Simulation summary

- Hf3ZrSe6S2, sheet: PET-OMat-S+D3(BJ) (machine-learned potential) enthalpy of mixing from the two-dimensional end members Hf3ZrS8 and Hf3ZrSe8 of the same structure type -2.302 meV per atom